Calculated properties

1. SnSiO₄ [Cmmm], on the lattice of GeSiO4: PW91+U calculated minimum direct band gap 3.607 eV